Compound	Symmetry	Case	Method	Diagonal element of the isotropic on-site force-constant matrix of Y [eV/Å²]
zinc-blende GaP	F-43m	Y_Ga, neutral charge state	r2SCAN	11.3